Simulation summary

Q: What does our DFT code (r2SCAN) give for Ge, doped with 10^20.28 cm⁻³ Ga, grown at 800 °C?
A: The common logarithm of the number of holes per cubic centimeter is 20.28, the acceptor depth is 0.00847 eV, the log10 dopant solubility [cm^-3] is 20.88 and the supersaturation of the dopant is -0.496 eV.

Q: What does VASP (PBEsol) give for ZnTe grown at 1000 °C (anion share 0.2) with As at a doping level of 10^20 cm⁻³?
A: The common logarithm of the number of holes per cubic centimeter is 20.00, the acceptor depth is 0.0447 eV, the log₁₀ of the concentration of compensating charges in cm⁻³ is 15.76 and the supersaturation of the dopant is -0.298 eV.